PW91 run on zinc-blende CdS(110) (F4̄3m), 12.4 Å film finished: ionization energy = 6.02 eV [measured: CdS (phase not stated): ionisation energy 6.7 eV (single crystal, (110) face, 1x1 surface)]
PBE+D3(BJ) run on CuPt-ordered Ga₀.₅Al₀.₅As(112̄0) (R3m), 12.2 Å film finished: ionization energy = 5.01 eV